When an O atom (bonded to 1 In and 2 Ga; 2.67 Å from the defect) at an O vacancy holding one H (charge -1; as H on metal; the missing O was bonded to 2 In, 1 Ga and 1 Zn; nearest metals Zn at 1.6 Å, In at 2.0 Å, In at 2.7 Å, Ga at 3.3 Å and Zn at 3.4 Å) in low-density amorphous structure of InGaZnO4 at 5.53 grams per cubic centimetre is calculated with HSE06 on r²SCAN geometries (remark: such values missed their lab check; a learned potential made the glass; metals trap two of the electrons, and in HSE06 such forms are almost never as stable as charge +1; includes a lasting rearrangement of the glass; the sign means little, as η is near 1), the NQCC C_Q for ¹⁷O is 3.85 MHz.
When Yb_Al at the 180° (10-10) domain wall in wurtzite AlN (inversion domain boundary of zigzag IDB* type, charge state 0, wall area per defect 185 Å²) is calculated with HSE06 on r²SCAN+rVV10 geometries (remark: not checked against measurements), the binding energy of the defect to the domain wall, positive for attraction is 0.071 eV and the magnitude of the defect energy difference between the two domains is 0.000 eV.
We ran r²SCAN+rVV10 on SiH(NMe2)3 adsorbed on fluorinated monoclinic ZrO2(-111), with 18.0 F per nm² (not dissociated, surface concentration 0.75E14 cm-2) (remark: the surface is metastable, as it has a lower form) and found that its adsorbate charge state from Bader charge analysis (net charge, electron gain negative) is 0.17 e and its vacuum level shift ΔE_vac due to adsorption is -0.83 eV.
When an isolated neutral He–Ti atom pair (ΔE = E_pair − ΣE_atom, lowest electronic state identified) is calculated with scalar-relativistic r²SCAN (remark: not checked against measurements; r2SCAN's free Ti atom has a configuration that isn't the lowest in CCSD(T)), the interaction energy ΔE_int at 1 Å is 14.02 eV, the interaction energy ΔE_int at 1.1 Å is 9.015 eV, the interaction energy ΔE_int at 1.2 Å is 5.696 eV, the interaction energy ΔE_int at 1.3 Å is 3.556 eV, the interaction energy ΔE_int at 1.4 Å is 2.203 eV and the interaction energy ΔE_int at 1.5 Å is 1.364 eV.
We ran r²SCAN+rVV10 on the reaction SiMe3* → SiMe2* + Me* (further dissociation; following SiMe3(NMe2) → SiMe3* + NMe2*; the grafted Si is bonded to three Co of the surface) on adsorbate-free Co(0001) (0.84 nm² surface cell) and found that its zero-point energy difference between transition state and initial state is -0.04 eV and its zero-point correction to ΔE_rxn is -0.08 eV.
We ran transition-state theory on r²SCAN+rVV10 on one Ar atom in non-crystalline Si3N4 (remark: not checked against measurements; a learned potential made the glass; uncertain by an order of magnitude or more; a real film may be far more permeable; in some cells a lower path may be missing, or the gas only turns or shifts at the saddle, or counted from a lower form of the glass) and found that its log10 of the permeability coefficient in mol/(m·s·Pa) at infinite dilution and 25 °C, median over 5 simulation cells is -137.2, its log10 of the permeability coefficient in mol/(m·s·Pa) at infinite dilution and 200 °C, median over 5 simulation cells is -91.8, its log10 of the permeability coefficient in mol/(m·s·Pa) at infinite dilution and 400 °C, median over 5 simulation cells is -68.8 and its log10 of the permeability coefficient in mol/(m·s·Pa) at infinite dilution and 900 °C, median over 5 simulation cells is -45.6.
When gaseous SiH2Cl⁺ (singlet, cation of: chlorosilyl radical) is calculated with ωB97X-D3(BJ), the Hirshfeld charge q(Si) is 0.80 e, the per-atom H Hirshfeld charge is 0.03 e and the Hirshfeld charge q(Cl) is 0.14 e.
When the F_{i}-O_{i} complex in 4H-SiC (4H polytype, charge 0, spin 1/2, about Cs symmetry, nucleus: Si with 1 O at 1.76 Å and 4 C at 1.83 to 2.22 Å, 2.22 Å from the atom with the most spin) is calculated with DD-PBE0 on HSE06 geometries (remark: this charge is never the stable one), the Voronoi atomic spin population ρ is 0.024 electrons.
When CCHCHCHCCC adsorbed on the Al/Ni-terminated NiAl(110) surface is calculated with rev-vdW-DF2, the sum of net atomic Bader charges over the adsorbate is -2.68 e, the ΔWF on adsorption, 0.94 nm² per adsorbate is -0.55 eV and the highest harmonic vibrational frequency of the adsorbate is 3077 cm^-1.
We ran PBE0-D3(BJ) on gaseous MgCp(NHMe) and found that its μ is 0.89 D, its HOMO eigenvalue is -5.38 eV, its calculated ΔE_HOMO-LUMO is 4.88 eV, its zero point energy is 358.9 kJ/mol, its standard molar entropy at 298 K is 396 J/(mol K) and its harmonic wavenumber of the most intense infrared absorption is 804 cm^-1.
When the gas-phase reaction InF2 → InF + F is calculated with PBE0-D3(BJ), the r(In-F), leaving ligand, reactant geometry is 1.957 Å, the Wiberg-Mayer bond order to the leaving group (total) is 0.69, the relaxed force constant of the bond that breaks is 303 N/m, the net Bader charge on the leaving group in the reactant is -0.70 e and the vertical bond dissociation energy, electronic energy only is 253 kJ/mol.
When Si(100)(2×1)-H (one H atop each dimer atom) with 5.1 F per nm² substituted for H (1.18 nm² surface cell) is calculated with r²SCAN+rVV10 (remark: this method missed its lab check on level shifts), the shift of the vacuum level from the unmodified surface, relative to the potential deep in the slab is 1.19 eV.